Crystal	Symmetry	System	Theory	Remark	Result
a-Si3N4 with 4.3 NH2/nm² and 4.3 NH/nm²	-	surface Si atom (bonded to 4 N; 3.5 Å below the adsorbate-free surface's top heavy atom) beside reacted HfBr4 (split into Br3Hf (on N) and Br (on Si)), coverage 0.86 per nm²	r2SCAN on r2SCAN+rVV10 geometries	one small patch, and a learned potential made the glass; the surface is metastable, as it has a lower form; other products may be lower	Bader charge of Si (ground state) 3.06 e; Bader charge of Si (with the core hole, counting its charge) 2.97 e
Si(100)-(2×1):H with H–Si–Si–H dimers	-	Si atom (bonded to 3 H) of intact adsorbed SiH2, coverage 0.85 per nm²	r2SCAN on r2SCAN+rVV10 geometries	at best metastable, as a reacted form is lower	Bader charge of Si (ground state) 1.44 e; Bader charge of Si (with the core hole, counting its charge) 1.01 e; adsorbate's gain of Bader electrons with the core hole (which overstates the charge transfer) 0.41
alpha-quartz silicon dioxide	-	substitutional C impurity at the Si site adjacent to a substitutional F impurity at the O site (C_{Si}–F_{O}), charge +1	r2SCAN	-	Bader charge of Si (one atom 3.3 Å from the defect's centre) 3.23 e; Bader charge of O (one atom 3.5 Å from the defect's centre) -1.61 e; Bader charge of O (one atom 3.6 Å from the defect's centre) -1.61 e; Bader charge of O (one atom 3.8 Å from the defect's centre) -1.61 e; Bader charge of O (one atom 4.0 Å from the defect's centre) -1.61 e; Bader charge of O (mean over 2 atoms 4.2 Å from the defect's centre) -1.62 e
4H-SiC	P63mc	vacancy of C next to a vacancy of C, 4H polytype, charge +2, on the C site with 4 Si at 1.89 Å and the C site with 4 Si at 1.88 to 1.90 Å	r2SCAN	the vacancy's electrons may be shared out unevenly	Bader charge of Si (one atom 1.3 Å from the defect's centre) 1.08 e; Bader charge of Si (one atom 2.1 Å from the defect's centre) 2.08 e; Bader charge of Si (mean over 2 atoms 2.5 Å from the defect's centre) 2.26 e; Bader charge of C (mean over 2 atoms 2.6 Å from the defect's centre) -2.63 e; Bader charge of C (mean over 2 atoms 2.7 Å from the defect's centre) -2.70 e; Bader charge of Si (mean over 2 atoms 3.1 Å from the defect's centre) 2.23 e
Si2N2O	Cmc21	P on Si's site next to interstitial H, charge 0	r2SCAN	-	Bader charge of Si (one atom 2.9 Å from the defect's centre) 3.12 e; Bader charge of Si (mean over 2 atoms 3.3 Å from the defect's centre) 3.13 e; Bader charge of O (one atom 3.4 Å from the defect's centre) -1.64 e; Bader charge of N (mean over 2 atoms 3.4 Å from the defect's centre) -2.31 e; Bader charge of Si (mean over 2 atoms 3.7 Å from the defect's centre) 3.12 e; Bader charge of N (one atom 4.1 Å from the defect's centre) -2.30 e
bare alpha-Al2O3 (0001)	-	Si atom (in C4H12NSi; bonded to 2 C and N, and to O of the surface) of the adsorbed product of the step SiMe2(NMe2)2 → SiMe2(NMe2)* + NMe2*, coverage 0.73 per nm²	r2SCAN on r2SCAN+rVV10 geometries	the product may have lower forms	Bader charge of Si (ground state) 2.92 e; Bader charge of Si (with the core hole, counting its charge) 2.31 e; adsorbate's gain of Bader electrons with the core hole (which overstates the charge transfer) 0.26
clean NiSi(010) (Pnma setting, b the shortest axis)	-	surface Si atom (bonded to 4 Ni and Si, and to Pt of the adsorbate; 0.2 Å above the adsorbate-free surface's top heavy atom) beside intact adsorbed Pt(MeCp)Me3, coverage 0.89 per nm²	r2SCAN on r2SCAN+rVV10 geometries	the thin slab distorts; the surface is metastable, as it has a lower form; partly dissociated, with a bond stretched by over 18%; at best metastable, as a reacted form is lower	Bader charge of Si (ground state) 0.35 e; Bader charge of Si (with the core hole, counting its charge) -0.45 e
wurtzite gallium(III) nitride	#186	substitutional Si impurity at the Ga site adjacent to interstitial H (Si_{Ga}–H_{i}), charge 0, atom: Si with 1 H at 1.59 Å and 4 N at 1.82 to 1.93 Å, part of the defect	r2SCAN	-	Bader charge of Si (ground state) 3.00 e
Si0.5Ge0.5(100)-(2×1), with one H on each dimer atom	-	Si atom (in C3H9Si; bonded to 3 C, and to Si of the surface) of the adsorbed product of the step Si-H* + SiMe3(NMe2) → Si-SiMe3* + HNMe2, coverage 0.82 per nm²	r2SCAN on r2SCAN+rVV10 geometries	one random arrangement of the alloy; the product may have lower forms	Bader charge of Si (ground state) 2.38 e; Bader charge of Si (with the core hole, counting its charge) 1.00 e; adsorbate's gain of Bader electrons with the core hole (which overstates the charge transfer) 1.04
pristine TiN(100)	-	Si atom (bonded to H and 3 C) of intact adsorbed SiHMe3, coverage 0.86 per nm²	r2SCAN on r2SCAN+rVV10 geometries	the hole is probably overscreened in this small cell	Bader charge of Si (with the core hole, counting its charge) 1.75 e; adsorbate's gain of Bader electrons with the core hole (which overstates the charge transfer) 0.52
ZrSiO4	I41/amd	interstitial H, charge +1	r2SCAN	-	Bader charge of Si (one atom 3.3 Å from the defect's centre) 3.19 e; Bader charge of O (one atom 3.4 Å from the defect's centre) -1.50 e; Bader charge of O (one atom 4.3 Å from the defect's centre) -1.46 e
pristine AlN(10-10)	-	Si atom (in C3H9Si; bonded to 3 C, and to N of the surface) of reacted SiMe4 (split into C3H9Si (on Al and N) and CH3 (on Al)), coverage 1.08 per nm²	r2SCAN on r2SCAN+rVV10 geometries	other products may be lower	Bader charge of Si (ground state) 2.83 e; Bader charge of Si (with the core hole, counting its charge) 2.05 e; adsorbate's gain of Bader electrons with the core hole (which overstates the charge transfer) 0.38
bare CoSi2(111) slab whose topmost trilayer is Si–Co–Si	-	surface Si atom (bonded to 3 Co and 2 Si, and to N of the adsorbate; 0.1 Å above the adsorbate-free surface's top heavy atom; one of 2 alike) beside intact adsorbed Zr(NEtMe)4, coverage 0.91 per nm²	r2SCAN on r2SCAN+rVV10 geometries	-	Bader charge of Si (ground state) 0.91 e; Bader charge of Si (with the core hole, counting its charge) 0.06 e
clean Cu(100) surface	-	Si atom (in C3H9Si; bonded to 3 C, and to 2 Cu of the surface) of the adsorbed product of the step SiMe3(NMe2) → SiMe3* + NMe2*, coverage 0.99 per nm²	r2SCAN on r2SCAN+rVV10 geometries	the product may have lower forms	Bader charge of Si (ground state) 2.01 e; Bader charge of Si (with the core hole, counting its charge) 1.12 e; adsorbate's gain of Bader electrons with the core hole (which overstates the charge transfer) 0.89
amorphous InGaZnO4 with 6.9 OH groups/nm²	-	Si atom (in C2H6Si; bonded to 2 C, and to 2 O of the surface) of the adsorbed product of the step O-H* + O-SiMe2(NMe2)* → (O)2SiMe2* + HNMe2 (earlier: SiMe2(NMe2)2 binds at O-H and loses NMe2 as HNMe2), coverage 0.86 per nm²	r2SCAN on r2SCAN+rVV10 geometries	one small patch, and a learned potential made the glass; the surface is metastable, as it has a lower form; the product may have lower forms	Bader charge of Si (ground state) 3.02 e; Bader charge of Si (with the core hole, counting its charge) 2.60 e; adsorbate's gain of Bader electrons with the core hole (which overstates the charge transfer) 0.43
aminated monoclinic HfO2(001), with 3.8 bridging NH2 and 3.8 bridging OH per nm²	-	Si atom (in C3H9Si; bonded to 3 C, and to N of the surface) of reacted SiMe3Cl (split into C3H9Si (on N) and Cl (on Hf)), coverage 0.95 per nm²	r2SCAN on r2SCAN+rVV10 geometries	the surface is metastable, as it has a lower form; other products may be lower	Bader charge of Si (ground state) 2.85 e; Bader charge of Si (with the core hole, counting its charge) 2.07 e; adsorbate's gain of Bader electrons with the core hole (which overstates the charge transfer) 0.30
clean Al(111) surface	-	Si atom (in C2H6Si; bonded to 2 C, and to 2 Al of the surface) of the adsorbed product of the step SiMe3* → SiMe2* + Me* (earlier: SiMe3(NMe2) dissociates at its bond to NMe2), coverage 0.91 per nm²	r2SCAN on r2SCAN+rVV10 geometries	the product may have lower forms	Bader charge of Si (ground state) 0.27 e; Bader charge of Si (with the core hole, counting its charge) -0.20 e; adsorbate's gain of Bader electrons with the core hole (which overstates the charge transfer) 0.81
pristine (001) facet of C54-type TiSi2	-	surface Si atom (bonded to Si and 4 Ti, and to W of the adsorbate; 0.1 Å below the adsorbate-free surface's top heavy atom; one of 2 alike) beside reacted WF6 (split into F4W (on Si and Ti), F (on Si and Ti) and F (on Ti)), coverage 0.64 per nm²	r2SCAN on r2SCAN+rVV10 geometries	the thin slab distorts; the surface is metastable, as it has a lower form; other products may be lower	Bader charge of Si (ground state) -0.48 e; Bader charge of Si (with the core hole, counting its charge) -1.10 e; range of the initial-state Si 2p3/2 shifts over the like atoms (highest less lowest) 0.12 eV
TiAl3	I4/mmm	Si on Al's site, the lowest of the inequivalent sites	r2SCAN	-	Bader charge of Si -1.42 e; magnetic moment of Si 0.0 μB; relaxation volume -3.6 Å³; shortest Si-Ti distance 2.61 Å; shortest Si-Al distance 2.88 Å
amorphous Ta2N with one added Si atom	-	relaxed from the largest voids, mean over sites	r2SCAN	a learned potential made the glass	Bader charge of Si (at the easiest hop's saddle) 0.28 e; Bader volume of Si (at the easiest hop's saddle) 13.5 Å³; magnetic moment of Si (at the easiest hop's saddle) 0.0 μB; distance from Si to its nearest atom (at the easiest hop's saddle) 1.79 Å
clean Ir(111) surface	-	Si atom (in SiH; bonded to H, and to 3 Ir of the surface) of reacted SiH2 (split into SiH (on Ir) and H (on Ir)), coverage 0.98 per nm²	r2SCAN on r2SCAN+rVV10 geometries	other products may be lower	Bader charge of Si (ground state) 1.93 e; Bader charge of Si (with the core hole, counting its charge) 0.56 e; adsorbate's gain of Bader electrons with the core hole (which overstates the charge transfer) 2.03
bare anatase TiO2(101)	-	Si atom (in C3H9Si; bonded to 3 C, and to O of the surface) of reacted SiMe3Cl (split into C3H9Si (on O) and Cl (on Ti)), coverage 0.86 per nm²	r2SCAN on r2SCAN+rVV10 geometries	other products may be lower	Bader charge of Si (ground state) 2.89 e; Bader charge of Si (with the core hole, counting its charge) 2.18 e; adsorbate's gain of Bader electrons with the core hole (which overstates the charge transfer) 0.24
clean Rh(111) surface	-	Si atom (in SiH; bonded to H, and to 3 Rh of the surface; one of 2 alike) of reacted Si2H6 (split into H2Si2 (on Rh) and 4 × H (on Rh)), coverage 1.01 per nm²	r2SCAN on r2SCAN+rVV10 geometries	other products may be lower	Bader charge of Si (ground state) 1.65 e; Bader charge of Si (with the core hole, counting its charge) 0.43 e; adsorbate's gain of Bader electrons with the core hole (which overstates the charge transfer) 1.86
clean Mo(110) surface	-	Si atom (in SiH; bonded to H, and to 4 Mo of the surface) of the adsorbed product of the step SiH2* → SiH* + H* (earlier: SiH4 dissociates at its bond to H, then the fragment gives H to the face), coverage 0.89 per nm²	r2SCAN on r2SCAN+rVV10 geometries	the product may have lower forms	Bader charge of Si (ground state) 0.34 e; Bader charge of Si (with the core hole, counting its charge) -0.38 e; adsorbate's gain of Bader electrons with the core hole (which overstates the charge transfer) 1.38